[r2SCAN molecular dynamics] dimerized Si(100) (2×1) precovered with one H per dimer atom and loaded with an additional 3.4 HCl per nm², recoil ejection of H from the surface, individual trajectory of hydrogen recoiling perpendicularly outward from 2.10 Å below the slab's highest atom, initial kinetic energy 3.711 eV, 1 H–Si bond to the surface, 0 K, 1.18 nm² cell: local magnetic moment in the atomic spheres of the H at 2.14 fs = 0.00 μ_B, local magnetic moment in the atomic spheres of the H at 4.96 fs = 0.00 μ_B, local magnetic moment in the atomic spheres of the H at 9.23 fs = 0.33 μ_B, local magnetic moment in the atomic spheres of the H at 15.25 fs = 0.36 μ_B, local magnetic moment in the atomic spheres of the H at 22.88 fs = 0.38 μ_B, local magnetic moment in the atomic spheres of the H at 33.13 fs = 0.38 μ_B
[HSE06] monoclinic ZrO2 (P21/c), C on O's site next to Ge on Zr's site, charge -1, spin 1/2, on the O site with 4 Zr at a mean 2.21 Å, about C1 symmetry, nucleus: O with 3 Zr at 2.08 to 2.15 Å, 2.61 Å from the atom with the most spin (remark: this charge is never the stable one): ¹⁷O principal hyperfine coupling constant (smallest in magnitude) = -12.6 MHz, intermediate-magnitude principal value of the ¹⁷O hyperfine tensor = -12.9 MHz, oxygen-17 hyperfine interaction tensor eigenvalue farthest from zero = -46.1 MHz, core-polarization contribution to the ¹⁷O isotropic hyperfine coupling constant = 9.02 MHz
[r2SCAN on r2SCAN+rVV10 geometries] glassy As2Se3, reaction As-Se + HF → As-F + H-Se of one molecule with one As-Se bond, for one representative 2.41 Å As–Se bond, attacked As coordinated by 3 Se, leaving Se by 2 As, As–Se–As angle 94° (remark: barely checked against measurements; a learned potential made the glass; probably about 0.2 eV too low, to judge by coupled cluster on molecules; the highest of 2 saddles): transition-state energy relative to the gas-phase molecule and pristine glass = 1.10 eV, barrier height from the molecule's lowest-energy configuration adjacent to the bond = 1.40 eV
[r2SCAN] Ru (P63/mmc), Al-O pair (Al on Ru's site and interstitial O), 96-site supercell, 1.72 Å apart, sharing no host neighbours, O beside 3 Ru: relaxation volume difference ΔΩ_rel (pair minus sum of isolated defects) = -2.1 Å3, maximum displacement d_max of the host atoms = 0.18 Å, partial charge on aluminum from Bader analysis = 2.13 e, nearest Al–Ru separation = 2.44 Å, displacement of Al from the ideal lattice site = 0.39 Å, partial charge on oxygen from Bader analysis = -1.18 e
[BEEF-vdW + harmonic transition-state theory on rescaled rev-vdW-DF2 geometries and vibrations] N penetration into Mo(111), N coverage 9.7 nm⁻² (5 per cell), least strongly bound atom, lowest-energy subsurface site at depth ≤ 2.15 Å → lowest-energy site at depth 2.15–4.3 Å, others stay on the surface (remark: not checked against measurements; the layer reconstructs the surface, and other reconstructions may be lower; metastable, as a structure with one of the layer's atoms under the surface lies lower; a whole plane shifted sideways, so it may depend on the slab's size; a lower minimum on the outer side makes the barrier from there higher; the saddle leads to a state with another adatom moved): log10 k (k in s⁻¹) at 200 °C = 1.3, log10 k (k in s⁻¹) at 300 °C = 3.3, log10 k (k in s⁻¹) at 400 °C = 4.8
[r2SCAN+rVV10] Si0.5Ge0.5(100), with OH on each dimer's Si and H on its Ge, on alternate sides of the row, band of the O-H stretch of weakly hydrogen-bonded OH bonded to Si (2 modes per cell) at the reacting site after the step O-H* + HfCl4 → O-HfCl3* + HCl, 1.2 nm² cell (remark: not checked against measurements; one random arrangement of the alloy; the product may have lower forms): absolute IR intensity A per cell (E-field perpendicular to the surface) = 69 km/mol
[r2SCAN] amorphous In-Ga mixed oxide with a molar In-to-Ga ratio of 1:5, O atom (bonded to 3 Ga; 3.83 Å from the defect) at interstitial H (charge -1; as a hydroxyl; nearest metals Ga at 2.6 Å, In at 2.7 Å, Ga at 2.8 Å, Ga at 3.1 Å and Ga at 3.2 Å) (remark: not checked against measurements; a learned potential made the glass; metals trap two of the electrons, and in HSE06 such forms are almost never as stable as charge +1; includes a lasting rearrangement of the glass; without the cell's charged background, about 0.2 eV higher per unit of positive charge; with the core hole its sign may differ): initial-state O 1s binding energy relative to the average for oxygen in the defect-free film = 0.47 eV, change in the atom's initial-state O 1s binding energy on introducing the defect = -0.11 eV
[r2SCAN+rVV10] P42/nmc tetragonal HfO2 containing 6.25% scandium and 3.12% molybdenum on the metal sites, zero pressure, one Hf29Sc2MoO64 SQS: calculated density = 10.060 g/cc, effective frequency of the polar lattice vibrations = 175 cm⁻¹
[r2SCAN] amorphous Ga-Zn mixed oxide with a molar Ga-to-Zn ratio of 1:5, Zn atom (bonded to 3 O; 3.50 Å from the defect) at an O vacancy holding two H (charge +2; as one H on metal and a hydroxyl; the missing O was bonded to 1 Ga and 3 Zn; nearest metals Ga at 1.8 Å, Zn at 1.9 Å, Zn at 2.5 Å, Ga at 3.2 Å and Zn at 3.2 Å) (remark: not checked against measurements; a learned potential made the glass; without the cell's charged background, about 0.2 eV higher per unit of positive charge; with the core hole its sign may differ): initial-state Zn 1s binding energy relative to the average for zinc in the defect-free film = 0.73 eV, change in the atom's initial-state Zn 1s binding energy on introducing the defect = 0.09 eV
[harmonic transition-state theory on RPBE//rev-vdW-DF2] the reaction Cu(CH3C(O)CHC(CH2)O)* → Cu* + CH3C(O)CHC(CH2)O* on Al/Cu-terminated η2-CuAl(001) (axes b < c < a): log10 kf(200 °C) in s⁻¹ = 7.9, log10 kf(300 °C) in s⁻¹ = 8.8, log10 kf(400 °C) in s⁻¹ = 9.4, log10(k_rev/s⁻¹) at 300 °C, per site at unit coverages = 5.8
[r2SCAN] amorphous Ga-Zn mixed oxide with a molar Ga-to-Zn ratio of 5:1, O atom (bonded to 3 Ga; 3.92 Å from the defect) at interstitial H (charge -1; as a hydroxyl; nearest metals Ga at 2.4 Å, Ga at 2.6 Å, Zn at 2.6 Å, Ga at 2.7 Å and Zn at 2.9 Å) (remark: not checked against measurements; a learned potential made the glass; metals trap two of the electrons; includes a lasting rearrangement of the glass; without the cell's charged background, about 0.2 eV higher per unit of positive charge; with the core hole its sign may differ): initial-state O 1s binding energy relative to the average for oxygen in the defect-free film = 0.39 eV, change in the atom's initial-state O 1s binding energy on introducing the defect = -0.06 eV
[harmonic transition-state theory on rev-vdW-DF2] reaction N2* → 2 N* on Mo/Si-terminated tetragonal MoSi2(110) (remark: this method missed its lab check on barriers): log10 kf(200 °C) in s⁻¹ = 0.1, log10 kf(300 °C) in s⁻¹ = 2.1, log10 kf(400 °C) in s⁻¹ = 3.5, log10(k_rev/s⁻¹) at 300 °C, per site at unit coverages = -12.2, log10 of the reaction probability per gas-surface collision at 300 °C = -4.8
[r2SCAN] As_Ga centre near the interface of HfO2-capped GaAs(110), 7.1 Å into the GaAs from interface 2, the lower (110) face of GaAs against HfO2, at a site bonded to 4 As, Fermi level at the VBM of GaAs, against grey As and α-Ga (remark: one site in one model; not checked against measurements): defect formation energy in charge state +2 = 1.89 eV, defect formation energy in charge state +1 = 2.00 eV, defect formation energy in charge state 0 = 2.50 eV, defect formation energy in charge state -1 = 3.85 eV, defect formation energy in charge state -2 = 5.01 eV
[PBEsol on HSE06 geometries] rutile SnO2 (P4_2/mnm), N on the O site adjacent to N on the O site, charge 0, spin 1, about C2h symmetry, nucleus: Sn with 5 O at 2.03 to 2.08 Å and 1 N at 2.10 Å, 2.1 Å from the atom with the most spin, mean of 2 alike (remark: the isotropic part lacks core polarization): a_iso(¹¹⁹Sn) = 152 MHz, ¹¹⁹Sn dipolar hyperfine coupling T (A∥ = a_iso + 2T) = 3.37 MHz
[HISS] Mg on In's site near the interface of amorphous HfO2 on amorphous In3GaZn2O8, 1.1 Å into the amorphous In3GaZn2O8 from interface 2, at a site bonded to 6 O (remark: one site in one model; involves a charge at which the stack's own anions bond to each other; not converged with the cell's size; the same calculation in HSE06 missed its lab check): effective correlation energy U_eff at charge state 0 = -0.71 eV
[HSE06 (partly with r2SCAN force constants) + T-matrix] wurtzite GaN (P63mc), B on Ga's site, neutral (remark: not checked against measurements; from a small supercell, whose images affect the defect strongly): lowest phonon scattering resonance frequency (sharp or broad) from phase-shift analysis = 7.7 THz
[DD-PBE0 on HSE06 geometries] zircon-type HfSiO4, Sn on the Hf site, charge -1, spin 1/2, about D2d symmetry, nucleus: Si with 4 O at 1.61 to 1.63 Å, 3.02 Å from the atom with the most spin, mean of 2 alike (remark: this charge is never the stable one): spin density integrated over the atom's Voronoi cell = 0.003 electrons
[harmonic transition-state theory on RPBE//rev-vdW-DF2] reaction Ir(EtCp)(cod)* + O* → Ir(EtCp)* + cyclo[CH(O)CH2CH2CHCHCH2CH2CH]* on Ir(111) precovered with 5.0 O per nm², 1.61 nm² cell, cod: 1,5-cyclooctadiene (remark: DFT didn't follow the whole path; may be too fast, as any rise to the separated fragments isn't counted): lg(kf/s⁻¹) at 200 °C, site-normalised, unit coverages = -11.6, lg(kf/s⁻¹) at 300 °C, site-normalised, unit coverages = -7.1, lg(kf/s⁻¹) at 400 °C, site-normalised, unit coverages = -4.0
[r2SCAN ΔSCF on HSE06 geometries] SiO2/GaN system (polar GaN orientations), Si atom (bonded to 3 O at 1.62 to 1.65 Å and 1 Ga at 2.48 Å; 1.7 Å from the defect's centre; 1.7 Å into the amorphous SiO2 from the interface at the Ga face (0001) of GaN) at an O vacancy (charge 0; 0.7 Å into the amorphous SiO2 from the interface at the Ga face (0001) of GaN) in a stack (remark: atoms' shifts narrowly missed their lab check; one small model of the interface; the frozen core made Si's shifts 12% too large in test molecules): change in the same atom's Si 2p binding energy on introducing the defect = -0.87 eV
[r2SCAN] wurtzite AlN (P63mc), Zn on Al's site next to interstitial H, net spin 1 μB at charge +1 and 0 μB at charge 0 (remark: one charge would lose its carrier to a band; from an extrapolated curve; such barriers missed their lab check, and real ones can be far lower): Marcus barrier for hole capture in charge state 0 = 0.19 eV
[ωB97M-V/C-PCM//B3LYP-D4] aqueous cleavage of the Sn-O bond of Sn(CH3)(OH)2-OSn(OH)2CH3 (a cluster model of a tin-oxo resist) by HO2⁻ (keeping its O-O bond), plus 3 explicit H2O, etchant conc. 1 M, route beginning with attachment of the incoming group to the metal (remark: this method missed its lab check; includes the metal's uptake of water; the metal may hold too few waters; forms with a further bridge, which can be much lower, were left out): ΔG of the reactant complex vs. separated reactants (25 °C) = -78.4 kJ mol⁻¹, first transition-state Gibbs energy referenced to infinitely separated reactants (tin–oxygen bond formation and 2 hydrogen transfers, 25 °C) = -47.0 kJ mol⁻¹, Gibbs energy with respect to the infinitely separated reactants of the intermediate with the bond intact and a new group other than water coordinated to the metal at 25 °C = -67.8 kJ mol⁻¹, G_rel(TS2) at 25 °C (Sn–O bond rupture, isolated reactants = 0) = -44.3 kJ mol⁻¹
[optB88-vdW//rev-vdW-DF2] the reaction Si2H6* → SiH3SiH2* + H* on Si-terminated NbSi2(10-12) precovered with 9.1 Cl per nm², 1.53 nm² cell (remark: the same calculation in rev-vdW-DF2 missed its lab check on clean surfaces' barriers; the surface itself rearranges; the layer rearranges into a lower form than its reference; an adsorbed state may be short-lived; it may split as it lands; the layer has a lower arrangement that the search missed; counts from the reactant's rearranged layer; the top may be too high, as its layer is in a higher form than the reactant's; the search may have missed a lower arrangement of the layer; may include a further rebuilding of the surface; the barrier may be far too high, as the top wasn't joined to the reactant; getting through the layer probably has a higher barrier; no saddle, as the path falls straight to the products): peak energy of the proposed reaction pathway with respect to the adsorbed reactant = 1.16 eV
[PBEsol on HSE06 geometries] 4H-SiC (P63mc), Sc on Si's site next to Si on C's site, 4H polytype, charge 0, spin 1/2, on the quasi-cubic site of C and the quasi-cubic site of Si, about C3v symmetry, nucleus: C with 4 Si at 1.86 to 1.89 Å, 3.18 Å from the atom with the most spin, mean of 6 alike: isotropic ¹³C hyperfine coupling constant = -0.94 MHz, ¹³C anisotropic hyperfine parameter b (A∥ = a + 2b) = -0.24 MHz, spin density integrated over the atom's Voronoi cell = 0.001 electrons
[r2SCAN+rVV10] amorphous Al3O3N, reaction Al-O + NH3 → Al-NH2 + H-O of one molecule with one Al-O bond, at one 1.98 Å bond picked as typical, with the attacked Al bonded to 3 O and 2 N, and the leaving O to 3 Al at angles of 88° and 123° to the bond (remark: this method missed its lab check on reaction energies; a learned potential made the glass; other bonds change too; the search is unsure in glasses with a metal): free energy change of the reaction at 25 °C with every gaseous species at 1 bar = 3.02 eV, free energy change of the reaction at 400 °C with every gaseous species at 1 bar = 3.68 eV, free energy change of the reaction at 900 °C with every gaseous species at 1 bar = 4.53 eV